Calculated properties

Compound	System	Theory	Nearest-neighbour distance dNN of Ti (neighbour: O), charge +4 [Å]	Nearest-neighbour distance dNN of Ti (neighbour: O), charge +2 [Å]
rutile germanium dioxide	Ti interstitial defect	hybrid DFT (HSE06)	1.77	1.83